First-principles data

Calculations on GeLu2Te (I-42d) with r²SCAN+D3(BJ) yield a hole mass (harmonic mean over directions) of 0.606 m_e.